DFT results

CaZnCoF6 (space group P-31c), at 300 K | r2SCAN+U | wavenumber below which vibrational modes carry 50% of the heat current 60 1/cm | wavenumber below which vibrational modes carry 90% of the heat current 183 1/cm
Ag2ScInO4 (space group P-3m1), conduction electrons | r2SCAN with spin–orbit coupling | (PF/τ)_max (300 K) 2.6 ×10¹⁰ W/(m K² s) | (PF/τ)_max (600 K) 6.8 ×10¹⁰ W/(m K² s) | (PF/τ)_max (900 K) 11 ×10¹⁰ W/(m K² s)